Calculated properties

2H-stacked MoTe2 (P63/mmc) in which bromine substitutes for 1.56% of the tellurium atoms (impurity density 4.1×10²⁰ cm⁻³), bulk, neutral dopants in a periodic supercell, pristine r2SCAN+rVV10 lattice constants, 3m site symmetry, SOC neglected / r2SCAN on r2SCAN+rVV10 geometries (remark: not checked against measurements; another form is close in energy, and other methods may prefer it) / band velocity relative to the undoped band's (corrected for the array's band folding, at the Fermi surface): 0.94 / spectral weight kept by the unfolded band (at the Fermi surface): 89 % / share of the band on Br (at the Fermi surface): 1.2 % / share of the band on the replaced atom before doping (at the Fermi surface): 0.4 %
rhombohedral (R3m) InGaZnO4 in which 4% of the In is replaced by W ([W] = 4.9×10²⁰ cm⁻³), Ga, Zn in separate layers, ordered array of neutral dopants, undoped-host r2SCAN cell, site point group 3m, SOC off / TASK on r2SCAN geometries (remark: not checked against measurements; dopant states pin the Fermi level, so the carrier count is an estimate) / band velocity relative to the undoped band's (corrected for the array's band folding, conduction band, at the level that 0.5 electrons per dopant would reach): 0.97 / spectral weight kept by the unfolded band (conduction band, at the level that 0.5 electrons per dopant would reach): 94 % / share of the band on W (conduction band, at the level that 0.5 electrons per dopant would reach): 4.2 % / share of the band on the replaced atom before doping (conduction band, at the level that 0.5 electrons per dopant would reach): 1.1 %
GaN (P63mc) with Al on 2.78% of the Ga sites (1.2×10²¹ cm⁻³), periodic array of neutral dopants, at the undoped r2SCAN lattice, no spin-orbit coupling / DFT (r2SCAN) (remark: not checked against measurements) / band velocity relative to the undoped band's (corrected for the array's band folding, conduction band, at the level that one electron per dopant would reach): 1 / spectral weight kept by the unfolded band (conduction band, at the level that one electron per dopant would reach): 100 % / share of the band on Al (conduction band, at the level that one electron per dopant would reach): 0.3 % / share of the band on the replaced atom before doping (conduction band, at the level that one electron per dopant would reach): 1.0 %
ZnS in the cubic F-43m structure with 3.12% of the Zn atoms replaced by Al (8.0×10²⁰ cm⁻³), periodic dopants in charge state q = 0, undoped lattice parameters from r2SCAN, w/o SOC / LAK on r2SCAN geometries (remark: not checked against measurements) / band velocity relative to the undoped band's (corrected for the array's band folding, at the Fermi surface): 0.98 / spectral weight kept by the unfolded band (at the Fermi surface): 98 % / share of the band on Al (at the Fermi surface): 2.8 % / share of the band on the replaced atom before doping (at the Fermi surface): 1.4 %
rhombohedral (R3m) InGaZnO4 in which 1% of the O is replaced by H ([H] = 4.9×10²⁰ cm⁻³), Ga and Zn in separate layers, periodic neutral dopants, site beside 1 Ga and 3 Zn, undoped r2SCAN lattice, no SOC / DFT (r2SCAN) (remark: not checked against measurements) / band velocity relative to the undoped band's (corrected for the array's band folding, at the Fermi surface): 0.93 / spectral weight kept by the unfolded band (at the Fermi surface): 96 % / share of the band on H (at the Fermi surface): 0.3 % / share of the band on the replaced atom before doping (at the Fermi surface): 0.5 %
wurtzite CdS (P6₃mc) containing 1.2×10²¹ cm⁻³ of I on the S site (6.25% substitution), periodic doping, neutral charge state, lattice vectors held at pristine r2SCAN+rVV10 values, SOC off / HSE06 on r2SCAN geometries (remark: not checked against measurements) / band velocity relative to the undoped band's (corrected for the array's band folding, at the Fermi surface): 1.01 / spectral weight kept by the unfolded band (at the Fermi surface): 89 % / share of the band on I (at the Fermi surface): 1.8 % / share of the band on the replaced atom before doping (at the Fermi surface): 3.4 %
F-43m AlAs containing 6.8×10²⁰ cm⁻³ of S_As defects (3.12% of As sites), periodic dopants in charge state q = 0, undoped lattice parameters from r2SCAN, w/o SOC / LAK on r2SCAN geometries (remark: not checked against measurements) / band velocity relative to the undoped band's (corrected for the array's band folding, at the Fermi surface): 0.98 / spectral weight kept by the unfolded band (at the Fermi surface): 92 % / share of the band on S (at the Fermi surface): 3.9 % / share of the band on the replaced atom before doping (at the Fermi surface): 1.3 %
F-43m InSb containing 4.5×10²⁰ cm⁻³ of Ge_Sb defects (3.12% of Sb sites), periodic doping, neutral charge state, lattice vectors held at pristine r2SCAN+rVV10 values, SOC off / LAK on r2SCAN geometries (remark: not checked against measurements) / band velocity relative to the undoped band's (corrected for the array's band folding, at the Fermi surface): 1 / spectral weight kept by the unfolded band (at the Fermi surface): 98 % / share of the band on Ge (at the Fermi surface): 2.8 % / share of the band on the replaced atom before doping (at the Fermi surface): 2.4 %
anatase TiO2 (I41/amd) with Cl on 0.781% of the O sites (4.6×10²⁰ cm⁻³), periodic array of neutral dopants, at the undoped r2SCAN lattice, site symmetry m, no spin-orbit coupling / LAK on r2SCAN geometries (remark: not checked against measurements; another form is close in energy, and other methods may prefer it) / band velocity relative to the undoped band's (corrected for the array's band folding, at the Fermi surface): 0.96 / spectral weight kept by the unfolded band (at the Fermi surface): 96 % / share of the band on Cl (at the Fermi surface): 0.1 % / share of the band on the replaced atom before doping (at the Fermi surface): 0.0 %
F-43m GaAs containing 3.4×10²⁰ cm⁻³ of Hg_Ga defects (1.56% of Ga sites), periodic dopants in charge state q = 0, undoped lattice parameters from r2SCAN, w/o SOC / TASK on r2SCAN geometries (remark: not checked against measurements) / band velocity relative to the undoped band's (corrected for the array's band folding, at the Fermi surface): 0.91 / spectral weight kept by the unfolded band (at the Fermi surface): 76 % / share of the band on Hg (at the Fermi surface): 5.4 % / share of the band on the replaced atom before doping (at the Fermi surface): 0.4 %
Fd-3m Si_(1−x)Mn_x with x = 1.56% (7.7×10²⁰ substitutional Mn atoms per cm³), ordered doping, neutral -43m-symmetry centers, lattice parameters constrained to undoped r2SCAN values, excluding spin-orbit coupling / HSE06 on r2SCAN geometries (remark: not checked against measurements) / band velocity relative to the undoped band's (corrected for the array's band folding, conduction band, at the level that one electron per dopant would reach): 0.98 / spectral weight kept by the unfolded band (conduction band, at the level that one electron per dopant would reach): 91 % / share of the band on Mn (conduction band, at the level that one electron per dopant would reach): 5.3 % / share of the band on the replaced atom before doping (conduction band, at the level that one electron per dopant would reach): 1.6 %
α-Ga2O3 (R-3c) doped with H on 2.08% of the O sites (1.3×10²¹ cm⁻³), periodic dopants in charge state q = 0, undoped lattice parameters from r2SCAN, w/o SOC / HSE06 on r2SCAN geometries (remark: not checked against measurements; the mass is rough, as the band is strongly mixed) / band velocity relative to the undoped band's (corrected for the array's band folding, at the Fermi surface): 0.71
InGaZnO4 (R3m) with Pb on 6.25% of the Zn sites (7.7×10²⁰ cm⁻³), crystal with Ga and Zn in separate layers, periodic array of neutral dopants, at the undoped r2SCAN lattice, site symmetry m, no spin-orbit coupling / DFT (r2SCAN) (remark: not checked against measurements) / band velocity relative to the undoped band's (corrected for the array's band folding, conduction band, at the level that one electron per dopant would reach): 0.89 / spectral weight kept by the unfolded band (conduction band, at the level that one electron per dopant would reach): 88 % / share of the band on Pb (conduction band, at the level that one electron per dopant would reach): 2.0 % / share of the band on the replaced atom before doping (conduction band, at the level that one electron per dopant would reach): 0.5 %
α-Ga2O3 (R-3c) doped with Ti on 3.12% of the Ga sites (1.3×10²¹ cm⁻³), q = 0 dopants in a periodic supercell, undoped-host r2SCAN lattice parameters, 1 site symmetry, scalar-relativistic / DFT (r2SCAN) (remark: not checked against measurements; another form is close in energy, and other methods may prefer it; dopant states pin the Fermi level, so the carrier count is an estimate) / band velocity relative to the undoped band's (corrected for the array's band folding, conduction band, at the level that one electron per dopant would reach): 0.94 / spectral weight kept by the unfolded band (conduction band, at the level that one electron per dopant would reach): 86 % / share of the band on Ti (conduction band, at the level that one electron per dopant would reach): 6.8 % / share of the band on the replaced atom before doping (conduction band, at the level that one electron per dopant would reach): 1.6 %
cubic ZnS (F-43m) with Br on 1.56% of the S sites (4.0×10²⁰ cm⁻³), periodic array of neutral dopants, at the undoped r2SCAN lattice, no spin-orbit coupling / TASK on r2SCAN geometries (remark: not checked against measurements) / band velocity relative to the undoped band's (corrected for the array's band folding, at the Fermi surface): 0.99 / spectral weight kept by the unfolded band (at the Fermi surface): 96 % / share of the band on Br (at the Fermi surface): 1.0 % / share of the band on the replaced atom before doping (at the Fermi surface): 0.9 %
c-BN:Si (F-43m) with Si_N on 1.56% of N sites, 1.3×10²¹ cm⁻³, ordered doping, neutral 3m-symmetry centers, lattice parameters constrained to undoped r2SCAN values, excluding spin-orbit coupling / LAK on r2SCAN geometries (remark: not checked against measurements; another form is close in energy, and other methods may prefer it) / band velocity relative to the undoped band's (corrected for the array's band folding, valence band, at the level that one hole per dopant would reach): 0.82 / spectral weight kept by the unfolded band (valence band, at the level that one hole per dopant would reach): 82 % / share of the band on Si (valence band, at the level that one hole per dopant would reach): 0.9 % / share of the band on the replaced atom before doping (valence band, at the level that one hole per dopant would reach): 1.3 %
GaAlAs2 (P-4m2) with a substitutional Mg concentration of 6.8×10²⁰/cm³ (6.25% of Ga lattice sites), ordered alloy, periodically repeated neutral dopants, lattice constants fixed at the undoped r2SCAN values, no SOC / TASK on r2SCAN geometries (remark: not checked against measurements) / band velocity relative to the undoped band's (corrected for the array's band folding, at the Fermi surface): 0.95 / spectral weight kept by the unfolded band (at the Fermi surface): 95 % / share of the band on Mg (at the Fermi surface): 0.5 % / share of the band on the replaced atom before doping (at the Fermi surface): 0.9 %
anatase TiO2 (I41/amd) with Si at 3.12% of the Ti positions and a dopant density of 9.1 × 10²⁰ /cm³, periodic dopants in charge state q = 0, undoped lattice parameters from r2SCAN, w/o SOC / TASK on r2SCAN geometries (remark: not checked against measurements) / band velocity relative to the undoped band's (corrected for the array's band folding, conduction band, at the level that one electron per dopant would reach): 0.97 / spectral weight kept by the unfolded band (conduction band, at the level that one electron per dopant would reach): 91 % / share of the band on Si (conduction band, at the level that one electron per dopant would reach): 0.0 % / share of the band on the replaced atom before doping (conduction band, at the level that one electron per dopant would reach): 3.0 %